Simulation summary

Calculations on (diisopropylamino)silane adsorbed on a full inhibitor layer of butanethiol (bound by BuSH → C4H9S* + ½ H2; 5.7 per nm²) on clean Ru(0001) (1.57 nm² cell, gas at 10 Pa) with transition-state theory on rev-vdW-DF2//r²SCAN+rVV10 (remark: not checked against measurements; with estimated vibrations) yield a log10 of the equilibrium site occupancy (fraction of sites) by the intact molecule at 250 °C, neglecting reactions of -11.3.
Calculations on butanethiol adsorbed on clean C54-TiSi2(001) (1.57 nm² cell, gas at 10 Pa) with transition-state theory on r²SCAN+rVV10 (remark: not checked against measurements; the slab has a lower form) yield a log10 of the equilibrium site occupancy (fraction of sites) by the intact molecule at 250 °C, neglecting reactions of -0.7.
With transition-state theory on optB88-vdW//r²SCAN+rVV10, we obtain for trimethylaluminium adsorbed on clean TiN(100) (1.16 nm² cell, gas at 10 Pa) (remark: not checked against measurements) a log10 of the equilibrium site occupancy (fraction of sites) by the intact molecule at 250 °C, neglecting reactions of 0.0.
Calculations on HfI4 adsorbed on a full inhibitor layer of butanethiol (bound by BuSH → C4H9S* + ½ H2; 6.1 per nm²) on clean Cu(111) (1.48 nm² cell, gas at 10 Pa) with transition-state theory on rev-vdW-DF2//r²SCAN+rVV10 (remark: not checked against measurements; with estimated vibrations) yield a log10 of the equilibrium site occupancy (fraction of sites) by the intact molecule at 250 °C, neglecting reactions of -11.3.
Calculations on iodoethane adsorbed on amorphous Si3N4 with 4.3 NH2 and 4.3 NH per 100 Å² of surface (1.16 nm² cell, gas at 10 Pa) with transition-state theory on r²SCAN+rVV10 (remark: not checked against measurements; one patch of a glass that a learned potential made; the slab has a lower form) yield a log10 of the equilibrium site occupancy (fraction of sites) by the intact molecule at 250 °C, neglecting reactions of -7.4.
With transition-state theory on rev-vdW-DF2//r²SCAN+rVV10, we obtain for MoCl5 adsorbed on a full inhibitor layer of iodoethane (bound by EtI → C2H4* + I* + ½ H2; 2.7 per nm²), less one molecule per cell, on bare W(110) (1.48 nm² cell, gas at 10 Pa) (remark: not checked against measurements; the inhibitors move aside, over an unknown barrier; the reference layer relaxed to a lower form; with estimated vibrations) a log10 of the equilibrium site occupancy (fraction of sites) by the intact molecule at 400 °C, neglecting reactions of 0.0.
With transition-state theory on rev-vdW-DF2//r²SCAN+rVV10, we obtain for RuO4 adsorbed on bare amorphous HfO2 surface (1.19 nm² cell, gas at 10 Pa) (remark: this method missed its lab check on desorption; one patch of a glass that a learned potential made) a log10 of the equilibrium site occupancy (fraction of sites) by the intact molecule at 250 °C, neglecting reactions of -2.6.
With transition-state theory on rev-vdW-DF2//r²SCAN+rVV10, we obtain for bis(ethylcyclopentadienyl)ruthenium adsorbed on a full inhibitor layer of pyridine (bound by pyridine → C5H4N* + ½ H2; 4.6 per nm²), less one molecule per cell, on clean Mo(110) (1.54 nm² cell, gas at 10 Pa) (remark: not checked against measurements; with estimated vibrations) a log10 of the equilibrium site occupancy (fraction of sites) by the intact molecule at 250 °C, neglecting reactions of -7.5.
Calculations on bis(tert-butylimido)bis(dimethylamido)molybdenum adsorbed on a full inhibitor layer of (dimethylamino)trimethylsilane (bound by SiMe3(NMe2) + H* → SiC3H9* + C2H7N; 2.8 per nm²), less one molecule per cell, on a-SiO2 slab with 4.1 surface OH per nm² (1.45 nm² cell, gas at 10 Pa) with transition-state theory on rev-vdW-DF2//r²SCAN+rVV10 (remark: not checked against measurements; one patch of a glass that a learned potential made; the slab has a lower form; with estimated vibrations) yield a log10 of the equilibrium site occupancy (fraction of sites) by the intact molecule at 250 °C, neglecting reactions of -10.4.
Calculations on (dimethylamino)trimethylsilane adsorbed on bare tetragonal W2N(001), of the β-Mo2N type (1.46 nm² cell, gas at 10 Pa) with transition-state theory on rev-vdW-DF2//r²SCAN+rVV10 (remark: not checked against measurements; its electronic state is in doubt; the slab has a lower form) yield a log10 of the equilibrium site occupancy (fraction of sites) by the intact molecule at 250 °C, neglecting reactions of -2.5.
Calculations on HfCl4 adsorbed on a full inhibitor layer of aniline (bound by aniline + OH* → C6H6N* + H2O; 2.7 per nm²) on a-TiO2 slab with 4.1 surface OH per nm² (1.46 nm² cell, gas at 10 Pa) with transition-state theory on optB88-vdW//r²SCAN+rVV10 (remark: not checked against measurements; one patch of a glass that a learned potential made; with estimated vibrations) yield a log10 of the equilibrium site occupancy (fraction of sites) by the intact molecule at 250 °C, neglecting reactions of 0.0.
With transition-state theory on HSE06-D3(BJ)//r²SCAN+rVV10, we obtain for tetrakis(dimethylamido)hafnium adsorbed on a full inhibitor layer of acetic acid (bound by AcOH + OH* → C2H3O2* + H2O; 5.6 per nm²) on Cu2O(100) with 5.6×10¹⁴ cm⁻² bridging OH (copper native oxide model) (1.43 nm² cell, gas at 10 Pa) (remark: not checked against measurements; with estimated vibrations) a log10 of the equilibrium site occupancy (fraction of sites) by the intact molecule at 250 °C, neglecting reactions of -17.0.
With transition-state theory on rev-vdW-DF2//r²SCAN+rVV10, we obtain for tetrakis(dimethylamido)hafnium adsorbed on a full inhibitor layer of butanethiol (bound by BuSH + OH* → C4H9S* + H2O; 3.1 per nm²), less one molecule per cell, on a-Ta2O5 slab with 4.7 surface OH per nm² (1.27 nm² cell, gas at 10 Pa) (remark: not checked against measurements; one patch of a glass that a learned potential made; the slab has a lower form; with estimated vibrations) a log10 of the equilibrium site occupancy (fraction of sites) by the intact molecule at 250 °C, neglecting reactions of -9.8.
Calculations on bis(cyclopentadienyl)dimethylhafnium adsorbed on a-Al2O3 slab with 7.2 surface OH per nm² (1.11 nm² cell, gas at 10 Pa) with transition-state theory on rev-vdW-DF2//r²SCAN+rVV10 (remark: not checked against measurements; includes a surface proton's move; one patch of a glass that a learned potential made; the slab has a lower form) yield a log10 of the equilibrium site occupancy (fraction of sites) by the intact molecule at 250 °C, neglecting reactions of -9.2.
Calculations on H2O adsorbed on a full inhibitor layer of butanal (bound by butanal + H* → C4H9O*; 3.0 per nm²) on hydroxylated (-111) surface of monoclinic ZrO2, with 4.5 bridging OH groups per nm² (1.33 nm² cell, gas at 10 Pa) with transition-state theory on ωB97M-V//r²SCAN+rVV10 (remark: r2SCAN+rVV10 missed its lab check on layers' densities and losses) yield a log10 of the equilibrium site occupancy (fraction of sites) by the intact molecule at 250 °C, neglecting reactions of -0.5.
Calculations on MoCl5 adsorbed on a full inhibitor layer of (dimethylamino)trimethylsilane (bound by SiMe3(NMe2) + H* → SiC3H9* + C2H7N; 2.5 per nm²), less one molecule per cell, on a-Si2N2O with mixed termination (1.7 NH2 + 3.4 OH + 3.4 NH per nm²) (1.18 nm² cell, gas at 10 Pa) with transition-state theory on optB88-vdW//r²SCAN+rVV10 (remark: not checked against measurements; one patch of a glass that a learned potential made; the slab has a lower form; with estimated vibrations) yield a log10 of the equilibrium site occupancy (fraction of sites) by the intact molecule at 400 °C, neglecting reactions of -6.8.